{"formula": "BiGaO3", "sg": "Pnma", "case": "(100) slab, 8.4 Å slab", "xc": "SCAN+rVV10", "conduction band minimum below the vacuum level [eV]": 3.19}